Calculated properties

[rev-vdW-DF2] Ir(C2H4)2Cp adsorbed on Ir(211) precovered with 5.5 H per nm², 1.82 nm² cell (remark: this method missed its lab check on clean surfaces): formation energy (against Ir(C2H4)2Cp(g)) = -2.73 eV, change in adsorption energy from the clean surface (positive if weaker) = 0.95 eV
[rev-vdW-DF2] BCl adsorbed on the Mo (321) facet (remark: this method missed its lab check; some starts fell apart, so it may be short-lived): formation energy (against BH3(g), HCl(g) and H2(g)) = -3.00 eV
[rev-vdW-DF2] CCHCHCHCHCO adsorbed on the Rh (111) facet (remark: this method missed its lab check): formation energy (against CH4(g), H2O(g) and H2(g)) = 5.58 eV
[DD-PBE0] interstitial Cl in amorphous In-Ga-Zn oxide (In:Ga:Zn = 10:1:1), at a site where it rests at charge -1 as a chloride ion, with Cl bonded to In at 2.65 Å, In at 2.69 Å, In at 2.99 Å, In at 3.00 Å, Fermi level at the conduction band minimum, against ½Cl2 (remark: a learned potential made the glass; not checked against measurements; one site in one model): formation energy (charge -1) = -0.88 eV
[rev-vdW-DF2] MoO(HCl)(NH2)Cl bound to the (001) face of β-Mo2N terminated by both molybdenum and nitrogen (remark: this method missed its lab check; some starts fell apart, so it may be short-lived): formation energy (against Mo(s), HCl(g), NH3(g), H2O(g) and H2(g)) = -3.76 eV
[r2SCAN+rVV10//rev-vdW-DF2] CoO[MeC(NMe)2] on the Co(0001) surface, Me-amd: N,N'-dimethylacetamidinate (remark: the same calculation in rev-vdW-DF2 missed its lab check): formation energy (against Co(s), CH4(g), NH3(g), H2O(g) and H2(g)) = 3.82 eV
[HISS] nitrogen substituting for oxygen in amorphous indium zinc oxide with In:Zn = 1:5, at an O site originally bonded to Zn at 2.08 Å, Zn at 2.08 Å, In at 2.20 Å, In at 2.31 Å, Fermi level at the conduction band minimum, against ½N2 and ½O2 (remark: a learned potential made the glass; not checked against measurements, and a related check on crystals missed; one site in one model): formation energy (charge +1) = 5.88 eV, formation energy (charge -1) = 3.71 eV
[DFT-r2SCAN] interstitial H atom in the vicinity of the a-SiO2/a-InGaZnO4 interface, 0.3 Å into the amorphous SiO2 from interface 2, bonded to 1 O at charge +1, bonded to 1 In + 1 Zn at charge -1, Fermi level at the VBM of amorphous InGaZnO4, against H2 molecules (remark: one site in one model; not checked against measurements): formation energy (charge -1) = 2.84 eV